At the PBEsol level, chlorine grain boundary diffusion in fcc copper at the Σ9 (221)[1-10] symmetric tilt GB (remark: the same calculation in r2SCAN missed its lab check) shows a migration barrier of the pair of substitutional Cl and a vacancy on Cu sites (along [1-10]) of 0.57 eV, a migration barrier of the pair of substitutional Cl and a vacancy on Cu sites (along [11-4]) of 0.78 eV and a migration barrier of the Cl interstitial or interstitialcy (along [11-4]) of 0.65 eV.